DFT (r2SCAN) gives TiPd8Sn2 (C2/m) an absorptive part ε2 of the interband dielectric function averaged from 800 to 2500 nm of 46.
DFT (r2SCAN) predicts that monoclinic Hf₂CoGa (P2₁/m, No. 11) has a n(Hf 5d) per atom summed over filled states of 3.0, a normalized first moment of the occupied Hf 5d projected density of states about EF of -2.16 eV, a n(Co 3d) per atom summed over filled states of 7.8, a normalized first moment of the occupied Co 3d projected density of states about EF of -2.11 eV, a n(Ga 4s) per atom summed over filled states of 1.2 and a normalized first moment of the occupied Ga 4s projected density of states about EF of -6.91 eV.
hybrid DFT (HSE06) predicts that monoclinic NaLiPuCl₅ (C2/c, No. 15) has a calculated energy gap of 3.5 eV.
DFT (r2SCAN) predicts that triclinic Ag₂Cd₃(P₂O₇)₂ (P-1, No. 2) has a convex hull distance ΔE_hull of 0.0 meV atom⁻¹, a cohesive energy Ec of 4.64 eV per atom and a density of 5.23 g/cm³.
DFT (r2SCAN) gives tetragonal TiRh₄Ga₃ (P4/mmm, No. 123) a CIELAB lightness of 77, an a* value of -4, a colour coordinate b* of 0.00 and a C* of 4.
DFT (r2SCAN) predicts that orthorhombic MgCoCu (Imma, No. 74) has an avg. Bader charge (Mg) of 1.57 e, an avg. Bader charge (Co) of -0.77 e and an avg. Bader charge (Cu) of -0.81 e.
DFT (r2SCAN) predicts that cubic W₃Fe₃N (Fd-3m, No. 227) has a net magnetic moment μ of 1.1 Bohr magnetons per atom. Measurements on W3Fe3N (Fd-3m) find a saturation moment per atom of 0.326 μB (eta-6 carbide type, polycrystal, 5 K, SQUID magnetometry).
r2SCAN+rVV10 predicts that hexagonal K₆CoSe₄ (P6₃mc, No. 186) has a single-crystal elastic constant C11 of 41.7 GPa, a single-crystal elastic constant C12 of 16.7 GPa, a single-crystal elastic constant C13 of 16.7 GPa, a single-crystal elastic constant C33 of 28.6 GPa and a single-crystal elastic constant C44 of 12.3 GPa.
r2SCAN+U shifted to the HSE06 gap predicts that Eu3FeO6 (Cmc21) has a n∞ of 2.06, a clamped-ion dielectric permittivity ε(∞) of 4.26, a n(589 nm) of 2.15, a birefringence Δn at long wavelengths of 0.072, a birefringence (λ = 589 nm) of 0.091 and a Vd of 13.
r2SCAN+rVV10 predicts that monoclinic C₁₈H₁₉N (C2, No. 5) has a heat of formation of 0.0 eV per atom.
DFT (r2SCAN) predicts that SrMgNiH4 (P213) has an avg. Bader charge (Sr) of 1.48 e, an avg. Bader charge (Mg) of 1.61 e, an avg. Bader charge (Ni) of -0.54 e and an avg. Bader charge (H) of -0.64 e.
DFT (r2SCAN) gives IrB3 (P63/mmc) an iridium 5d density of states at the Fermi energy per eV per iridium atom of 1.00 and a boron 2p density of states at the Fermi energy per eV per boron atom of 0.18.